Calculated properties

Co diffusion along the Σ13 (320)[001] symmetric tilt grain boundary in fcc Cu by DFT (PBEsol) (remark: the same calculation in r2SCAN missed its lab check) → energy of substitutional Co above the most favourable Co configuration there 0.00 eV, relative energy of the substitutional Co–vacancy pair on Cu sites, referenced to the most stable Co state there 0.23 eV, excess energy of interstitial or interstitialcy Co over the most favorable Co state there 0.27 eV
Co diffusion along the coincidence interface of Cu(111) with Al-terminated wurtzite AlN(0001), 13:9 heterointerface supercell, azimuthal angle 13.9°, misfit strain of -2.2% and -2.2% accommodated in AlN by DFT (PBEsol) (remark: the same calculation in r2SCAN missed its lab check; an idealized interface) → energy of substitutional Co above the most favourable Co configuration there 0.00 eV, relative energy of the substitutional Co–vacancy pair on Cu sites, referenced to the most stable Co state there 1.14 eV, excess energy of interstitial or interstitialcy Co over the most favorable Co state there 2.02 eV